We ran DFT-r2SCAN on Pt7Ni5 (C2/m, monoclinic) and found that its sizes of spin moments (with spin-orbit coupling, Pt) is 0.30 μB and its net spin moment (with spin-orbit coupling) is 6.60 μB per formula unit.
When CuGa5Te8 (P-42m) is calculated with r2SCAN+rVV10, the theoretical least direct gap with spin-orbit coupling is 0.36 eV.
We ran r2SCAN+rVV10 on YCsP2Se7 (C2, monoclinic) and found that its electron density of states mass is 0.73 m_e, its effective density of conduction states at 300 K is 1.6e+19 per cm³, its distance to the next conduction band is 0.64 eV, its hole mass is 1.9 m_e, its hole density of states mass is 1.7 m_e and its effective density of valence states at 300 K is 5.7e+19 per cm³.
When BaAl2Ge2 (Pnma) is calculated with DFT-r2SCAN, the interband ε2 (3 eV) is 27 and the interband ε2 (5 eV) is 8.0.
When IrMoNb14 (P4/mmm, tetragonal) is calculated with DFT-r2SCAN, the nearest neighbours (Nb–Mo) is 2.81 Å, the nearest neighbours (Nb–Ir) is 2.82 Å and the nearest neighbours (Nb–Nb) is 2.82 Å.
When Au2Ca8N3 (C2/m, monoclinic) is calculated with DFT-r2SCAN, the theoretical band gap with spin-orbit coupling is 0.00 eV.
When Nb4Fe2BaO14 (P-1, triclinic) is calculated with r2SCAN+U, the Curie Weiss temperature is -19 K.
When Cu5Pt5Sr2 (Pmmm, orthorhombic) is calculated with DFT-r2SCAN, the reflectance (450 nm) is 57 %, the reflectance (550 nm) is 61 %, the reflectance (633 nm) is 61 % and the reflectance (650 nm) is 61 %.
We ran DFT-r2SCAN on Rh9WSc2 (P4/mmm, tetragonal) and found that its states at Fermi level with spin-orbit coupling is 0.88 per eV per atom and its cohesive energy with spin-orbit coupling is 5.77 eV/atom.
When Zr2Ag2In (Cmmm) is calculated with DFT-r2SCAN (remark: metallic, and in good metals electrons carry most of the heat), the bulk over shear modulus is 2.89, the longitudinal sound speed is 4.28 km/s, the transverse sound speed is 2.08 km/s, the mean sound speed is 2.34 km/s, the Debye temperature is 257 K and the minimum lattice thermal conductivity is 0.64 W/(m K).
When Ni2La2Ge2C (C2/m, monoclinic) is calculated with DFT-r2SCAN, the quadrupole coupling size (Ni) is 10.6 MHz, the highest NQR line (Ni) is 5.53 MHz, the field gradient Vzz (Ge) is 8.92 ×10²¹ V/m², the field gradient's asymmetry (Ge) is 0.53, the quadrupole coupling size (Ge) is 42.3 MHz and the highest NQR line (Ge) is 6.89 MHz.
When GdK2Cl5 (Pnma, orthorhombic) is calculated with r2SCAN+rVV10, the other spins edge below the valence band top is 0.02 eV and the other spins edge above the conduction band bottom is 1.16 eV.
When Li2MnCl6 (P21/c) is calculated with r2SCAN+U, the quadrupole coupling size (Mn) is 16.1 MHz and the highest NQR line (Mn) is 4.58 MHz.
When ScCuZn11 (C2/m) is calculated with DFT-r2SCAN, the absorption of a small sphere in water (400 to 700 nm) is 10 μm²/μm³ and the absorption of a small sphere in water (700 to 1350 nm) is 4.2 μm²/μm³.
We ran r2SCAN+rVV10 on BiAl2As (I-42d, tetragonal) and found that its hole mass (in the ab plane) is 0.51 m_e and its hole mass (along c) is 0.34 m_e.
When C18H14N4 (P-1, triclinic) is calculated with r2SCAN+rVV10, the nearest neighbours (C–H) is 1.08 Å, the nearest neighbours (C–N) is 1.16 Å and the nearest neighbours (C–C) is 1.38 Å.